When PtTe2 (space group P-3m1) is calculated with rev-vdW-DF2 (remark: without LO-TO splitting), the highest-frequency Γ mode without LO–TO splitting is 164 cm-1.